Computed values

formula, method, remark, result
hexagonal Mg(0001)/hexagonal AlN(0001)A interface, r2SCAN+rVV10, this method failed a lab check: work of separation, work of interfacial separation 2.38 J m⁻²
cubic InAs(110)/cubic ZnGa2O4(110) interface, r2SCAN+rVV10, -, work of interfacial separation 1.12 J m⁻²; shortest nearest-neighbour distance across the interface 2.16 Å; interface dipole potential step ΔV -0.615 eV
orthorhombic Ir2Si(001)/cubic BAs(110) interface, r2SCAN+rVV10, -, shortest nearest-neighbour distance across the interface 2.09 Å; interface dipole potential step ΔV -0.0191 eV
cubic CsPbF3(100) with a cubic CsF(100) overlayer, r2SCAN+rVV10 with HSE06 band edges, -, VBM of CsF relative to CsPbF3 -3.57 eV; CBM of CsF relative to CsPbF3 1.02 eV